Simulation summary

thiophene adsorbed on α-cristobalite SiO2(101) with 4.9 single silanols per nm² (non-dissociative adsorption, θ = 0.61 nm⁻²) was studied in r²SCAN+rVV10 (remark: this method missed its lab check), where its energy of adsorption, negative when adsorption is favorable equals -0.55 eV.
Within RPBE//rev-vdW-DF2, the SiH3OC(CF3)(CHC(CF3)(O)) surface species on Cu(111) (remark: the same calculation in rev-vdW-DF2 missed its lab check) is found to have an Ead (negative = bound) of 1.41 eV and a formation energy against H2O(g), CH4(g), SiH4(g), HF(g) and H2(g) of 12.72 eV.
Within r²SCAN+rVV10, CF4 adsorbed on hydroxylated α-Al2O3(0001), with 15.3 bridging OH per nm² (coverage 0.73 per nm², intact) (remark: not checked against measurements) is found to have an energy of adsorption, negative when adsorption is favorable of -0.28 eV.
Within RPA@PBEsol//r²SCAN+rVV10, RuCp2 adsorbed on hydroxylated monoclinic HfO2(001), with 7.6 bridging OH per nm² (non-dissociative adsorption, θ = 0.95 nm⁻²) (remark: not checked against measurements) is found to have an energy of adsorption, negative when adsorption is favorable of -0.52 eV.
TaF5 on clean C54-TiSi2(001) (non-dissociative adsorption, θ = 0.64 nm⁻²) was studied in rev-vdW-DF2 (remark: not checked against measurements; the thin slab distorts; counts from the monomer, though the vapour can be largely dimers; the surface is metastable, as it has a lower form; at best metastable, as a reacted form is lower in r2SCAN+rVV10), where its energy of adsorption, negative when adsorption is favorable equals -2.36 eV.
Within r²SCAN+rVV10, Pt(MeCp)Me3 adsorbed on β-Si3N4(0001) with 6.0 NH2 and 6.0 NH per nm² (non-dissociative adsorption, θ = 0.67 nm⁻²) (remark: not checked against measurements) is found to have an energy of adsorption, negative when adsorption is favorable of -0.63 eV.
Within r²SCAN+rVV10, MoO2Cl2 adsorbed on Co(0001), with a full layer of H in fcc hollows (coverage 1.19 per nm², intact) (remark: not checked against measurements) is found to have an energy of adsorption, negative when adsorption is favorable of -0.46 eV.
MoO2Cl2 adsorbed on hydroxylated bixbyite In2O3(111), with 3.4 bridging OH per nm² (coverage 0.56 per nm², intact) was studied in HSE06-D3//r²SCAN+rVV10 (remark: not checked against measurements; a bond of the surface opens), where its energy of adsorption, negative when adsorption is favorable equals -3.02 eV.
SiH4 on the bare (111) surface of bixbyite Y2O3 (non-dissociative adsorption, θ = 0.52 nm⁻²) was studied in r²SCAN+rVV10 (remark: not checked against measurements), where its energy of adsorption, negative when adsorption is favorable equals -0.82 eV.
NH3 adsorbed on Mo(110) precovered with 1.7 (CH3)3CN per nm² (1.75 nm² cell) was studied in optB88-vdW//rev-vdW-DF2 (remark: the same calculation in rev-vdW-DF2 missed its lab check on clean surfaces), where its Ead (negative = bound) equals -1.03 eV.
NH3 on CH2CHCH2-precovered Rh(111) (3.0 CH2CHCH2/nm²) (lateral cell area: 1.01 nm²) was studied in rev-vdW-DF2 (remark: this method missed its lab check on clean surfaces), where its Ead (negative = bound) equals -0.77 eV and its E_ads − E_ads(clean surface), positive if weaker equals 0.37 eV.
Within ωB97M-V//r²SCAN+rVV10, PH3 on the 2×1 reconstructed Si(100) surface terminated by one Cl per dimer atom (non-dissociative adsorption, θ = 0.85 nm⁻²) (remark: not checked against measurements) is found to have an energy of adsorption, negative when adsorption is favorable of -0.16 eV.
Within RPBE//rev-vdW-DF2, HI adsorbed on Ir(111) (remark: the same calculation in rev-vdW-DF2 missed its lab check; some starts fell apart, so it may be short-lived) is found to have an Ead (negative = bound) of -0.08 eV.
Ru(EtCp)2 adsorbed on Si0.5Ge0.5(100), with OH on each dimer's Si and H on its Ge, on alternate sides of the row (coverage 0.82 per nm², intact) was studied in rev-vdW-DF2//r²SCAN+rVV10 (remark: not checked against measurements; one random arrangement of the alloy), where its energy of adsorption, negative when adsorption is favorable equals -0.87 eV.
Within optB88-vdW//rev-vdW-DF2, the Al(CH3)3 adsorbate on the Al/Ir-terminated IrAl(110) facet (remark: the same calculation in rev-vdW-DF2 missed its lab check; a bond is so stretched that an adsorbate may be little more than its pieces; some starts fell apart, so it may be short-lived) is found to have an Ead (negative = bound) of -1.77 eV and a formation energy w.r.t. Al(s) + CH4(g) + H2(g) of 0.06 eV.
Within optB88-vdW//rev-vdW-DF2, Ir(Me-amd)(CO)2 adsorbed on Si-terminated IrSi(011) (axes b < a < c) (Me-amd: N,N'-dimethylacetamidinate) (remark: the same calculation in rev-vdW-DF2 missed its lab check) is found to have an Ead (negative = bound) of -3.42 eV and a formation energy E_f with respect to solid iridium and gaseous CH4, NH3, H2O and H2 of 5.32 eV.